Calculated properties

crystal & space group & method & result \\
\hline
Y4AuS2 & Cmcm & r2SCAN & N_4d(E_F) of Y in states/(eV·Y atom) 0.61; N_5d(E_F) of Au in states/(eV·Au atom) 0.067; N_3p(E_F) of S in states/(eV·S atom) 0.050 \\
Sc6Zn5Sn & Cmmm & r2SCAN & ε″ (interband, 0.5 eV) 23; ε″ (interband, 0.75 eV) 7.3; ε″ (interband, 1 eV) 11; ε″ (interband, 1.25 eV) 23; ε″ (interband, 1.5 eV) 27; ε″ (interband, 2 eV) 21 \\
Na2SrZnAs2 & Pmc21 & r2SCAN & formation energy per atom -0.81 eV per atom \\
Tl2InPuBr6 & P21/c & r2SCAN+U & magnetization 0.16 T \\